Computed values

| Formula | Space group | Method | Lattice constant a [Å] | Lattice constant c [Å] |
|---|---|---|---|---|
| ordered Ge<sub>0.125</sub>Si<sub>0.875</sub> | R3 | DFT (PBEsol) | 9.394 | 5.743 |